First-principles data

Q: What does HSE06-D3(BJ) on r²SCAN+rVV10 geometries give for an antiparallel bilayer of MgBr2 on HfSe2 midway between AbC AcB and AbC BaC stacking (sites lettered from the bottom, anions in capitals, strained to a common lattice) (remark: not checked against measurements)?
A: The electrostatic potential step (vacuum above minus below) is 72.6 mV.

Task: estimate the HSE06 on r²SCAN geometries result for an O atom (bonded to 1 In, 1 Ga and 1 Zn; 3.34 Å from the defect) at an O vacancy (charge +2; the missing O was bonded to 2 In, 1 Ga and 1 Zn; nearest metals In at 2.1 Å, Zn at 2.3 Å, Ga at 2.5 Å, In at 2.7 Å and In at 3.4 Å) in amorphous In-Ga-Zn-O (In:Ga:Zn = 4:2:3) (remark: such values missed their lab check; a learned potential made the glass; the sign means little, as η is near 1).
Answer: quadrupole coupling C_Q of ¹⁷O -5.49 MHz

Q: What does PBE0-D3(BJ)/SMD//B3LYP-D4 with 12 explicit outer waters give for the aqueous-phase ligand substitution step [Sn(C₃H₄N₂)(H₂O)₃]²⁺ + C₃H₄N₂ ⇄ [Sn(C₃H₄N₂)₂(H₂O)₂]²⁺ + H₂O (ligand, in any protonation state: imidazole) (remark: the same calculation in ωB97M-V/SMD missed its lab check; the method's mean absolute error on like measurements is 3.3 log units)?
A: The log10 of the binding constant at 25 °C is 3.7.

Task: estimate the DFT-PBEsol result for Li and Ti co-doped wurtzite GaN (8.33% and 16.7% of cation sites, respectively) (σ = 0, monodomain, single SQS configuration, Ga₃₆Ti₈Li₄N₄₈) (remark: the same calculation in r2SCAN+rVV10 missed its lab check).
Answer: piezoelectric constant d33 5.2 pm/V, piezoelectric constant d31 -2.1 pm/V, piezoelectric constant d15 -2.7 pm/V and piezoelectric constant d33,f of a clamped film (along c) 3.74 pm/V

Task: estimate the r²SCAN+rVV10 result for the etch step (*N)SiF3 + HF(g) → *NH + SiF4(g) (HF breaking the last Si-N back bond, with a neighbouring group of the surface as the proton's relay; once the site has reacted with 2 HF) on a-Si₃N₄ (NH₂ areal density = 4.3 nm⁻², NH areal density = 4.3 nm⁻²) (surface Si with pre-reaction bonds to F of 1.58, 1.58 and 1.58 Å and to N of 1.67 Å, of which the 1.67 Å one breaks, lateral cell area 1.16 nm²) (remark: not checked against measurements; one patch of a glass that a learned potential made; one site of one small amorphous model; the surface is metastable, as it has a lower form).
Answer: adsorption energy before reaction (negative if bound) -0.81 eV and reaction energy (from the separated reactants to the separated products, at the best site found) -0.14 eV

Task: estimate the optB88-vdW//rev-vdW-DF2 result for CH₃CH₂CH₃* → CH₃CH₂CH₂* + H* on the Si-terminated Mo₅Si₃(110) surface (remark: not checked against measurements).
Answer: reaction energy (each species adsorbed separately) -0.17 eV

Task: estimate the LAK on r²SCAN geometries result for an In atom (bonded to 5 O; to 4 O without the defect; 2.71 Å from the defect) at interstitial H (charge -1; as a hydroxyl; nearest metals In at 2.4 Å, In at 2.5 Å, Zn at 2.6 Å, In at 2.7 Å and In at 2.8 Å) in amorphous In-Zn mixed oxide with a molar In-to-Zn ratio of 2:1 (remark: such values missed their lab check, which had only other elements; a learned potential made the glass; it may ionize in a larger cell; metals trap two of the electrons, and in HSE06 such forms are almost never as stable as charge +1; includes a lasting rearrangement of the glass).
Answer: quadrupole coupling C_Q of ¹¹⁵In 194 MHz

Q: What does DFT-r2SCAN give for an O atom (bonded to 2 In and 2 Zn; 3.41 Å from the defect) (the lower in shift of 2 such) at an O vacancy (charge +2; the missing O was bonded to 1 In, 1 Ga and 2 Zn; nearest metals Zn at 2.6 Å, In at 2.6 Å, Ga at 2.7 Å, Zn at 2.8 Å and Ga at 3.2 Å) in amorphous In-Ga-Zn-O (In:Ga:Zn = 1:1:4) (remark: not checked against measurements; a learned potential made the glass; without the cell's charged background, about 0.2 eV higher per unit of positive charge; with the core hole its sign may differ)?
A: The initial-state O 1s binding-energy shift (relative to its element's mean in the defect-free film) is -0.33 eV and the initial-state O 1s binding-energy shift (relative to the same atom without the defect) is -0.32 eV.